1. organosilicate glass (SiCOH) with one methyl group to three Si (modelled as Si30C10O55H30), reaction Si-CH3 + HCl → Si-Cl + CH4 of one molecule with one Si-CH3 bond, at the bond with the lowest transition state found: rev-vdW-DF2 on r²SCAN+rVV10 geometries (remark: barely checked against measurements; the glass is a bond-switching model; probably about 0.2 eV too low, to judge by coupled cluster on molecules) activation energy relative to the molecule's lowest-energy state next to the bond 1.89 eV
2. amorphous SiO2 surface with an F coverage of 4.1 nm⁻², ligand transfer F* + AlCl(CH3)2 → Cl* + AlF(CH3)2, which hands Cl to a top Si atom (originally bonded to 3 O and 1 F), 1.45 nm² surface cell: ωB97M-V//r²SCAN+rVV10 (remark: r2SCAN+rVV10 missed its lab check on barriers; a higher saddle may lie on the way; one patch of a glass that a learned potential made) E(TS) − E(adsorbed state) 1.10 eV, transition-state energy relative to the separated reactants 0.28 eV, effective barrier including desorption, defined as the largest rise from any state to a later state 1.15 eV